When the gas-phase reaction [Ga(nPr)3]2 → 2 Ga(nPr)3 is calculated with PBE0-D3(BJ), the reaction enthalpy for dissociation at 298 K is 21.9 kJ mol⁻¹ and the reaction entropy at a temperature of 298 K and a pressure of 1 bar is 172 J/(mol K).
When the unimolecular decomposition CFCl2⁻ → Cl + CFCl⁻ in vacuum is calculated with ωB97M-V//ωB97X-D3(BJ) (remark: not checked against measurements), the energy of dissociation at 0 K is 3.56 eV.
We ran r2SCAN with semicore states on an O atom (bonded to 2 In and 1 Ga at 1.87 to 2.19 Å) in In-Ga-O in the amorphous phase (In:Ga at. ratio 1:1) (quenched, defect-free, sample ID 3) (remark: such values missed their lab check; a learned potential made the glass) and found that its electric quadrupole coupling constant C_Q of the O-17 nucleus is 6.15 MHz.
When S_Si in diamond cubic Si is calculated with r2SCAN with HSE06 band edges (remark: unreliable, as a larger cell changes the relaxation energy greatly), the ⟨ħω⟩ (e⁻ capture, initial q = +2) is 41 meV.
When the reaction Mo(N(CH3)2)4* → Mo(N(CH3)2)3* + N(CH3)2* on Mo(110) precovered with 4.6 H per nm² (surface cell area 1.75 nm²) is calculated with RPBE//rev-vdW-DF2, the energy barrier for the surface reaction from the adsorbed initial state is 0.17 eV, the apparent activation barrier, referenced to the gas-phase reactant is -0.37 eV and the transition-state energy relative to that on the clean surface, both referenced to the gas phase is 0.16 eV.
When the gas-phase oxidative addition RuCl2(CO)2 + H2 → RuH2Cl2(CO)2 is calculated with r2SCAN-D4//ωB97X-D3(BJ) (remark: the same calculation in ωB97M-V missed its lab check on transition metals' reaction enthalpies; a species has a lower, rearranged form), the enthalpy of reaction at 298 K is 10.5 kJ mol⁻¹.
We ran optB88-vdW//rev-vdW-DF2 on CH3CHCH2 adsorbed on the Cu (111) facet (remark: the same calculation in rev-vdW-DF2 missed its lab check) and found that its adsorption energy E_ads (negative = bound) is -0.47 eV and its formation energy relative to CH4(g) and H2(g) is 2.33 eV.
We ran r2SCAN ΔSCF on r2SCAN+rVV10 geometries on a C atom (bonded to 2 H, C and Al; one of 3 alike) of intact adsorbed AlEt3 on O-terminated TiN(111) (1 ML of O on the sites of the next N layer, with H on one third of the O atoms) (adsorbed at an areal density of 1.08/nm²) (remark: not checked against measurements; an idealized termination; the hole is probably overscreened in this small cell) and found that its core-level C 1s binding-energy shift (relative to C bonded to 2 H, C and Al in gaseous AlEt3, after adding the adsorbate-free surface's work function) is -2.26 eV and its final-state (screening) part of the C 1s shift (relative to C bonded to 2 H, C and Al in gaseous AlEt3, after adding the adsorbate-free surface's work function) is -1.38 eV.
When a Si atom (in C4H12NSi; bonded to 2 H and N, and to O of the surface) of the adsorbed product of the step O-H* + SiH2(NEt2)2 → O-SiH2(NEt2)* + HNEt2 on hydroxyl-terminated α-Al2O3(0001) at a bridging OH coverage of 15.3 nm⁻² (adsorbed at an areal density of 0.73/nm²) is calculated with HSE06 ΔSCF on r2SCAN+rVV10 geometries (remark: not checked against measurements; the product may have lower forms), the core-level Si 2p3/2 binding-energy shift (relative to Si bonded to 2 H and 2 N in gaseous SiH2(NEt2)2) is -0.61 eV.
We ran r2SCAN molecular dynamics on one impact of a neutral 56 eV Ar atom on graphite(0001) surface (incident along the normal, aimed at a point 0.1 Å from the highest C atom, on a line that passes 0.10 Å from C at the top and 1.36 Å from C at the top, slab at 0 K, at the moment of the greatest force on the projectile) (remark: one trajectory, not a mean) and found that its instantaneous force on the projectile is 61.1 eV/Å, its nearest-neighbour projectile–C separation d_NN is 1.23 Å and its depth z of the projectile (z = 0 at the topmost host atom, z > 0 below) is -0.97 Å.
When V_O with added H near the a-Al2O3/a-InGa3Zn2O8 interface (5.2 Å into the a-Al2O3 from interface 1) is calculated with r²SCAN (remark: one site in one model; the passivant doesn't stay bonded at the defect; this method missed its lab check), the d(O-H), q = +3 is 1.011 Å, the ω_e of the O-H stretch, charge state +3 is 2847 1/cm, the anharmonic ν(O-H), q = +3 is 2411 1/cm, the harmonic O-D stretch wavenumber at charge state +3 is 2073 1/cm and the anharmonic O-D stretch wavenumber at charge state +3 is 1848 1/cm.
When the reaction Me-amd* → CH3NC(CH2)NCH3* + H* on Si-terminated NiSi2(111) (Me-amd: N,N'-dimethylacetamidinate) is calculated with RPBE//rev-vdW-DF2, the energy barrier for the surface reaction from the adsorbed initial state is 1.16 eV.
When an N atom (bonded to 2 H and C, and to Al of the surface) of intact adsorbed tBuNH2 on clean NiAl(110) (adsorbed at an areal density of 1.08/nm²) is calculated with r2SCAN on r2SCAN+rVV10 geometries, the Bader charge on N in the ground state is -1.34 e, the Bader charge of N with the core hole (hole charge included) is -1.35 e and the adsorbate Bader electron gain in the core-hole state (overstates charge transfer) is 0.37.
We ran r2SCAN-D4//ωB97X-D3(BJ) on the gas-phase dissociative ionization e⁻ + Zn(SMe) → Zn⁺ + SMe + 2 e⁻ (remark: not checked against measurements) and found that its minimum energy thermochemically required for the reaction at 0 K is 10.53 eV.
When the Si(SiH3)3–Br + H3PO4 reaction in water (Si–Br cleavage, cluster model of Si following a halogen etch) (3 extra explicit H2O, [etchant] = 1 M, associative pathway) is calculated with LC-ωPBE-D3(BJ)/SMD//B3LYP-D4 (remark: this method missed its lab check; the change with temperature is unreliable; rough, as its top isn't a saddle), the log10 of the per-bond transition state theory rate in s⁻¹ at 80 °C in 1 M etchant is 3.4 and the log10 of the per-bond transition state theory rate in s⁻¹ at 160 °C in 1 M etchant is 3.4.
We ran DFT-LDA on the tetragonal P42/nmc phase of ZrO2 in which aluminum replaces 6.25% of the cations, filling consecutive cation planes normal to the polar phase's b axis one at a time, and 1.56% of the oxygen atoms are removed for charge balance (fully relaxed Zr30Al2O63 supercell) (remark: not checked against measurements) and found that its shortest cell edge in the pseudocubic setting is 5.025 Å, its intermediate pseudocubic lattice constant is 5.040 Å and its longest pseudocubic lattice parameter is 5.041 Å.
When a surface Sn atom (bonded to F and 5 O; 1.9 Å below the surface's top heavy atom; one of 6 alike) of fluorinated rutile-type SnO2(110) with 4.7 F/nm² in on-top sites and 4.7 F/nm² in bridge sites is calculated with HSE06 ΔSCF on r2SCAN+rVV10 geometries (remark: its lab check passed, but had no case like this; its calibration, in a metal, may not carry over), the Sn 3d5/2 XPS binding energy on the vacuum scale with single-line experimental calibration is 494.82 eV.
When the recoil ejection of W from the surface of bare (100) face of W (W PKA (outermost, 9 W–W bonds to the surface), E_PKA = 8.911 eV at 0° to the outward normal, 0.80 nm² cell, 0 K, 1 trajectory) is calculated with r2SCAN molecular dynamics, the atomic-sphere magnetic moment of the W at t = 192.06 fs is 4.43 Bohr magnetons and the atomic-sphere magnetic moment of the W at t = 246.06 fs is 4.53 Bohr magnetons.
When an ordered monolayer of the carboxylic acid C13H23F3O2 (R-COOH → RCOO* + ½ H2, R = 12,12,12-trifluorododecyl) on unmodified ruthenium (0001) (3.17 × 10¹⁴ molecules/cm², 1 per cell) is calculated with optB88-vdW on rev-vdW-DF2 geometries (remark: not checked against measurements), the per-molecule reaction energy ΔE_r (from the uncoated surface and gaseous reactant, ΔE_r < 0 favorable) is -2.72 eV.
We ran HSE06 on r2SCAN geometries on an O atom (bonded to 1 In and 4 Zn; 2.94 Å from the defect) at an O vacancy (charge 0; the missing O was bonded to 2 In and 2 Zn; nearest metals Zn at 1.5 Å, In at 1.9 Å, In at 2.4 Å, Zn at 2.6 Å and Zn at 3.0 Å) in In-Zn-O in the amorphous phase (In:Zn at. ratio 1:3) (remark: such values missed their lab check; a learned potential made the glass; it may ionize in a larger cell; includes a lasting rearrangement of the glass) and found that its electric quadrupole coupling constant C_Q of the O-17 nucleus is 2.22 MHz.
When the transition state for conversion of SiF4 and HCl into SiClF3 and HF by homogeneous vapor-phase protonolysis (via the spin-singlet route) is calculated with ωB97X-D3(BJ), the imaginary frequency ν‡ (absolute value) is 745 1/cm and the sum of Hirshfeld charges on the atoms of the first reactant is -0.15 e.
We ran PBEsol on r2SCAN+rVV10 geometries on a shorted capacitor of polar (Pca21) Hf0.5Zr0.5O2 (111) between Ru(0001) electrodes (6 cation planes thick, ordered alloy, hcp Ru strained to fit the film, abrupt single-domain model, polarization counted from cubic fluorite, with 1/2 O removed and 1/2 F added for each outermost cation at its top interface, at the bottom electrode) (remark: the same calculation in r2SCAN+rVV10 missed its lab check; includes any change in the interface's bonding) and found that its n-type Schottky barrier for P away from the electrode relative to P toward it is -0.24 eV.
When the process WCl2(NH2)(g) + e⁻ → WCl(NH2)(g) + Cl⁺(g) + 2e⁻ is calculated with PBE0-D3(BJ)//ωB97X-D3(BJ) (remark: not checked against measurements; a ground state's spin is unsure), the minimum energy thermochemically required for the reaction at 0 K is 17.58 eV.
When a C atom (bonded to 3 H and N; one of 8 alike) of intact adsorbed Hf(NMe2)4 on Ir(111) (clean surface) (adsorbed at an areal density of 0.98/nm²) is calculated with r2SCAN ΔSCF on r2SCAN+rVV10 geometries (remark: not checked against measurements), the C 1s XPS chemical shift vs. C bonded to 3 H and N in tetrakis(dimethylamido)hafnium vapor with the work function of the adsorbate-free surface added is -0.68 eV, the initial-state term of the carbon 1s core-level shift (CLS) after adding the adsorbate-free surface's work function, taking carbon bonded to 3 H and N in an isolated Hf[N(CH₃)₂]₄ molecule as zero is 1.63 eV and the final-state (screening) part of the C 1s shift (relative to C bonded to 3 H and N in gaseous Hf(NMe2)4, after adding the adsorbate-free surface's work function) is -2.31 eV.